formula	symmetry	case	measured	functional	remark	result
SrAg2S2	P-3m1, trigonal	-	-	AFQMC on cohesion (with the RPA's size correction)	-	cohesive energy by AFQMC 3.70 eV per atom; share of the cohesive energy that comes from correlation 40 %
B10F12	I41/a, tetragonal	(100) facet	-	r²SCAN+rVV10	-	surface energy 0.13 J/m2
Ba2MgO3	Fddd, orthorhombic	(001) facet	-	r2SCAN	perhaps lowered by a distortion	surface energy 0.21 J/m2
KMnPO4	P-1, triclinic	-	-	r²SCAN+U	-	bulk modulus 33 GPa
CaC2	I4/mmm, tetragonal	-	-	HSE06	-	theoretical least direct gap 3.76 eV
CaAl2O4	P21/m, monoclinic	-	-	HSE06	-	theoretical band gap 6.43 eV
CoNiSi	Pnma	(001) surface	-	r2SCAN	-	surface energy 2.23 J/m2
Cu2CdSnTeSe3	Cm, monoclinic	-	-	HSEsol	the crystal is unstable	energy to give off solid Se 0.602 eV per Se atom
ε′-FeH	-	-	FeH (ε' (double hcp), P63/mmc): saturation moment per atom 1.1 μB (0 K, approximate, x about 1)	r2SCAN	-	magnetic moment 1.29 μB/atom
Sr2HCl2F	P4/nmm, tetragonal	-	-	HSE06	-	theoretical band gap 5.26 eV
forsterite (Mg2SiO4)	Pnma, orthorhombic	-	formation enthalpy -2178.5 kJ/mol (forsterite, 298 K)	the RPA on formation and cohesion (on r²SCAN's orbitals)	-	formation energy by the RPA -3.15 eV per atom; cohesive energy by the RPA 5.59 eV per atom
Cu3AsTe4	I-42m, tetragonal	(112) facet	-	r²SCAN+rVV10	-	surface energy 0.45 J/m2
CaAuTl	Cmcm, orthorhombic	-	-	the RPA on formation and cohesion (on r²SCAN's orbitals)	-	cohesive energy by the RPA 2.88 eV per atom; formation energy by the RPA -0.527 eV per atom
CaAl2As2O7	R32, rhombohedral	(0001) facet	-	r2SCAN	may be polar	surface energy 2.07 J/m2
Sc2TeSe2	Immm, orthorhombic	-	-	r2SCAN	-	volume 27.0 Å³/atom
Ga2VSe4	P-3m1, trigonal	-	-	r²SCAN+rVV10	-	shear modulus 21 GPa; Young's modulus 54 GPa